Within MACE-MPA-0 (machine-learned potential), barium niobium oxide (BaNbO3) (P63/mmc, no. 194) is found to have a Hill shear modulus of 57.02 GPa, a Hill Young's modulus E_H of 149.9 GPa, a stiffness matrix element C11 of 203.5 GPa, a stiffness matrix element C12 of 90.57 GPa, a stiffness matrix element C13 of 98.83 GPa and a stiffness matrix element C33 of 231.1 GPa.

Zn2MgCdS2Se2 (P2, no. 3) was studied in PET-OMat-S (machine-learned potential), where its Hill shear modulus equals 22.49 GPa, its Hill Young's modulus E_H equals 59.32 GPa, its highest phonon frequency at q = 0 for the cell used in the calculation equals 320.0 cm-1, its ΔH_mix relative to CdZn3S2Se2 (Cmm2) and CdMg3S2Se2 (Cmm2) equals 4.620 meV/atom, its VRH Poisson's ratio equals 0.319 and its longitudinal sound speed in the polycrystalline material equals 4.475 km s⁻¹.

Within MACE-MPA-0 (machine-learned potential), zirconium tantalum carbide (ZrTa7C8) (P2/m, no. 10) is found to have a Hill shear modulus of 216.9 GPa, a Hill Young's modulus E_H of 544.3 GPa and a VRH Poisson's ratio of 0.255.

Within MACE-MPA-0 (machine-learned potential), the W-Mn compound W3Mn (R-3m, no. 166) is found to have a Hill shear modulus of 124.6 GPa, a Hill Young's modulus E_H of 325.0 GPa, a stiffness matrix element C11 of 420.5 GPa, a stiffness matrix element C12 of 172.8 GPa, a stiffness matrix element C13 of 208.8 GPa and a stiffness matrix element C33 of 489.8 GPa.

Within SevenNet-l3i5 (machine-learned potential), Ti6NbMoCo16 (I-42m) is found to have a Hill shear modulus of 68.69 GPa, a Hill Young's modulus E_H of 184.6 GPa, a highest phonon frequency at q = 0 for the cell used in the calculation of 350.5 cm-1 and a ΔH_mix relative to Ti3NbCo8 (P-4m2) and Ti3MoCo8 (P-4m2) of 2.439 meV/atom.

Na4Cl3F (Pm-3m) was studied in MACE-MPA-0 (machine-learned potential), where its Hill shear modulus equals 15.29 GPa, its Hill Young's modulus E_H equals 37.71 GPa, its VRH Poisson's ratio equals 0.233, its longitudinal sound speed in the polycrystalline material equals 4.564 km s⁻¹, its speed of sound (shear waves, polycrystal) equals 2.692 km s⁻¹ and its Debye temperature (elastic) equals 319.9 K.

Within PET-MAD-S 1.6 (machine-learned potential), In4PN3 (P-43m, no. 215) is found to have a Hill shear modulus of 43.09 GPa, a Hill Young's modulus E_H of 114.5 GPa, a ΔH_mix relative to InP (F-43m) and InN (F-43m) of 120.3 meV/atom, a VRH Poisson's ratio of 0.329, a Vickers hardness predicted by an empirical model of 6.507 GPa and a longitudinal sound speed in the polycrystalline material of 5.217 km s⁻¹.

Within GGA-PBEsol, rhombohedral AlBiO3 is found to have a Hill shear modulus of 80.03 GPa, a Hill Young's modulus E_H of 201.6 GPa, a stiffness matrix element C11 of 306.1 GPa, a stiffness matrix element C12 of 120.3 GPa, a stiffness matrix element C13 of 50.54 GPa and a stiffness matrix element C33 of 231.3 GPa.

ZnNiIn4O8 (F-43m) was studied in PET-OMat-S (machine-learned potential), where its Hill shear modulus equals 44.31 GPa, its Hill Young's modulus E_H equals 119.8 GPa, its highest phonon frequency at q = 0 for the cell used in the calculation equals 556.5 cm-1 and its ΔH_mix relative to ZnIn2O4 (Fd-3m) and NiIn2O4 (Fd-3m) equals 0.199 meV/atom.

Si8Ge7C (Pm, no. 6) was studied in PET-MAD-S 1.6 (machine-learned potential), where its Hill shear modulus equals 53.18 GPa, its Hill Young's modulus E_H equals 132.1 GPa, its highest phonon frequency at q = 0 for the cell used in the calculation equals 691.9 cm-1 and its ΔH_mix relative to SiGe (Pm) and SiC (Pm) equals 71.10 meV/atom.

Within rVV10, CdPSe3 (R-3) is found to have a Hill shear modulus of 15.52 GPa, a Hill Young's modulus E_H of 39.78 GPa, a stiffness matrix element C11 of 77.13 GPa, a stiffness matrix element C12 of 30.25 GPa, a stiffness matrix element C13 of 13.38 GPa and a stiffness matrix element C33 of 34.24 GPa.

Within MACE-MPA-0 (machine-learned potential), Co2InSb (C2/m) is found to have a Hill shear modulus of 52.65 GPa and a Hill Young's modulus E_H of 135.4 GPa.